[r2SCAN] IrFe3La2Ge4 (space group P-4m2): Vzz at the Ir nucleus = -0.84 ×10²¹ V/m², (Vxx − Vyy)/Vzz at the Ir site = 0.90
[r2SCAN] Ir3Ti2Zr3 (space group P63/mcm): Vzz at the Ir nucleus = 5.00 ×10²¹ V/m², (Vxx − Vyy)/Vzz at the Ir site = 0.24, absolute value of the nuclear quadrupole coupling constant of iridium = 98.6 MHz, Ir NQR frequency ν_NQR (highest line) = 49.8 MHz
[r2SCAN] La2PtGa3 (space group Fmmm): Vzz at the Pt nucleus = 50.7 ×10²¹ V/m², (Vxx − Vyy)/Vzz at the Pt site = 0.04
[r2SCAN] SnPt2Ca (space group P63/mmc): Vzz at the Pt nucleus = -6.34 ×10²¹ V/m², (Vxx − Vyy)/Vzz at the Pt site = 0.00
[r2SCAN] Al3Ir2Ca2 (space group C2/m): Vzz at the Ir nucleus = -26.8 ×10²¹ V/m², (Vxx − Vyy)/Vzz at the Ir site = 0.35
[r2SCAN] AuSr2Si3 (space group Fmmm): Vzz at the Au nucleus = 40.5 ×10²¹ V/m², (Vxx − Vyy)/Vzz at the Au site = 0.03, absolute value of the nuclear quadrupole coupling constant of gold = 536 MHz, Au NQR frequency ν_NQR (highest line) = 268 MHz
[r2SCAN] IrCo3Nb2 (space group P63/mmc): Vzz at the Ir nucleus = -5.09 ×10²¹ V/m², (Vxx − Vyy)/Vzz at the Ir site = 0.22, absolute value of the nuclear quadrupole coupling constant of iridium = 100 MHz, Ir NQR frequency ν_NQR (highest line) = 50.6 MHz
[r2SCAN] FeNi4Pt (space group C2/m): Vzz at the Pt nucleus = -3.56 ×10²¹ V/m², (Vxx − Vyy)/Vzz at the Pt site = 0.93